Formula  System  Theory  Remark  Result
InSb (F-43m) with Ca on 3.12% of the In sites (4.5×10²⁰ cm⁻³)  periodic array of neutral dopants, at the undoped r2SCAN+rVV10 lattice, no spin-orbit coupling  HSE06 on r2SCAN geometries  this method missed its lab check  calculated Eg(charged) − Eg(neutral) for the undoped host with as many holes in jellium -0.012 eV; optical gap widening in a charged cell of the undoped host with as many holes and a uniform negative background 0.392 eV; optical effective mass m*_opt of the dopant-free host with as many holes and a uniform neutralizing background 0.369 m_e; unscreened plasma frequency ħω_p (undoped host, same hole density, compensating jellium) 1.30 eV
Si3Ge:Ga (P-4m2, [Ga] = 2.5×10²⁰ cm⁻³, 0.694% of Si sites)  ordered (non-random) alloy, ordered array of neutral dopants, site adjacent to 2 Si and 2 Ge atoms, undoped-host r2SCAN cell, site point group C2v, SOC off  LAK on r2SCAN geometries  the same calculation in HSE06 missed its lab check; another form is close in energy, and other methods may prefer it  calculated Eg(charged) − Eg(neutral) for the undoped host with as many holes in jellium 0.005 eV; optical effective mass m*_opt of the dopant-free host with as many holes and a uniform neutralizing background 0.331 m_e; unscreened plasma frequency ħω_p (undoped host, same hole density, compensating jellium) 1.02 eV
GaSb:Mg (F-43m, [Mg] = 1.1×10²¹ cm⁻³, 6.25% of the Ga sublattice)  periodic doping, neutral charge state, lattice vectors held at pristine r2SCAN+rVV10 values, SOC off  TASK on r2SCAN geometries  the same calculation in HSE06 missed its lab check  calculated Eg(charged) − Eg(neutral) for the undoped host with as many holes in jellium 0.002 eV; optical gap widening in a charged cell of the undoped host with as many holes and a uniform negative background 0.732 eV; optical effective mass m*_opt of the dopant-free host with as many holes and a uniform neutralizing background 0.336 m_e; unscreened plasma frequency ħω_p (undoped host, same hole density, compensating jellium) 2.12 eV
rhombohedral (R3m) InGaZnO4 in which 4% of the Ga is replaced by Ge ([Ge] = 4.9×10²⁰ cm⁻³)  crystal with separate Ga and Zn layers, neutral dopants in a periodic supercell, undoped r2SCAN lattice parameters, without SOC  LAK on r2SCAN geometries  the same calculation in HSE06 missed its lab check  calculated electron-induced band gap change in the pristine host (jellium model, equal carrier density) 0.006 eV; absorption-edge upshift ΔE (undoped host + jellium, same electron concentration n) 0.773 eV; optical effective mass m*_opt of the dopant-free host with as many extra electrons and a uniform neutralizing background 0.359 m_e; bare plasma frequency ωp of the dopant-free host with equally many electrons in jellium 1.37 eV
BN in the cubic F-43m structure with 1.56% of the B atoms replaced by Ge (1.3×10²¹ cm⁻³)  periodically repeated neutral dopants, lattice constants fixed at the undoped r2SCAN values, no SOC  TASK on r2SCAN geometries  the same calculation in HSE06 missed its lab check  calculated electron-induced band gap change in the pristine host (jellium model, equal carrier density) -0.031 eV; optical effective mass m*_opt of the dopant-free host with as many extra electrons and a uniform neutralizing background 0.396 m_e; bare plasma frequency ωp of the dopant-free host with equally many electrons in jellium 2.15 eV
MgZnO2, Pmc2₁ phase, with 6.25% of Mg replaced by In (1.3 × 10^21 cm^-3)  chemically ordered alloy, periodic neutral impurities, r2SCAN lattice of the undoped host, spin-orbit coupling neglected  TASK on r2SCAN geometries  the same calculation in HSE06 missed its lab check  calculated electron-induced band gap change in the pristine host (jellium model, equal carrier density) -0.095 eV; absorption-edge upshift ΔE (undoped host + jellium, same electron concentration n) 0.948 eV; optical effective mass m*_opt of the dopant-free host with as many extra electrons and a uniform neutralizing background 0.512 m_e; bare plasma frequency ωp of the dopant-free host with equally many electrons in jellium 1.89 eV
AlAs:Sn (F-43m, [Sn] = 1.4×10²¹ cm⁻³, 6.25% of the Al sublattice)  periodically repeated neutral dopants, lattice constants fixed at the undoped r2SCAN values, no SOC  r2SCAN meta-GGA  the same calculation in HSE06 missed its lab check  calculated electron-induced band gap change in the pristine host (jellium model, equal carrier density) -0.020 eV; optical effective mass m*_opt of the dopant-free host with as many extra electrons and a uniform neutralizing background 0.438 m_e; bare plasma frequency ωp of the dopant-free host with equally many electrons in jellium 2.07 eV
InSb (space group F-43m) doped with 4.5×10²⁰ cm⁻³ Si occupying 3.12% of the Sb sublattice  periodic doping, neutral charge state, lattice vectors held at pristine r2SCAN+rVV10 values, SOC off  HSE06 on r2SCAN geometries  this method missed its lab check  calculated Eg(charged) − Eg(neutral) for the undoped host with as many holes in jellium -0.012 eV; optical gap widening in a charged cell of the undoped host with as many holes and a uniform negative background 0.392 eV; optical effective mass m*_opt of the dopant-free host with as many holes and a uniform neutralizing background 0.369 m_e; unscreened plasma frequency ħω_p (undoped host, same hole density, compensating jellium) 1.30 eV